Computed values

[GGA-PBE] ZnPbO2 (P4mm): computed smallest direct gap = 2.105 eV
[MS2] zirconium germanate (ZrGeO4) (P4/nbm) (remark: doubtful): hole eff. mass (directional harmonic avg.) = 2.671 mₑ
[GGA-PBEsol] lithium hexachloroniobate (LiNbCl6) (R-3) (remark: without LO-TO splitting): ω_max(Γ) = 362 cm^-1
[PBE0@PBE] 10H-zinc sulfide (P63mc), uniaxially strained by -0.5% along [11-20]: computed smallest direct gap = 4.080 eV; vs expt.: unstrained ZnS (sphalerite, F-43m): band gap 3.6 eV